Simulation summary

According to r²SCAN, the indium gallium telluride InGaTe₅ (#82) has an energy of formation of -0.3 eV/atom.
At the r²SCAN level, NaBF₄ (#82) shows a net moment of 0.0 μB/atom.
According to r²SCAN, the sodium sulfide Na₂S (#15) has an energy of formation of -1.2 eV/atom. In the lab, Na2S (Fm-3m) shows a formation enthalpy of -364.8 kJ/mol (298 K).
According to GGA-PBEsol, NaBa2RhO6 (Fm-3m) has a volume of 14 Å³/atom.
According to r²SCAN, Zr₂CAs (#194) has a volume of 16 Å³/atom.
At the GGA-PBE level, the sodium cerium titanium oxide NaCeTi₂O₆ (#26) shows a density of 5.06 g/cm³, an energy above competing phases of -25 meV/atom, a cohesive energy of 6.49 eV/atom and a states at Fermi level of 0.35 per eV per atom.
According to r²SCAN+rVV10, the barium platinum hydride BaPtH₆ (#148) has a density of 5.99 g/cm³, an energy above competing phases of 76 meV/atom and a cohesive energy of 3.27 eV/atom.
At the HSE level, the cobalt iron selenide CoFe₂Se₄ (#82) shows a calculated band gap of 1.4 eV.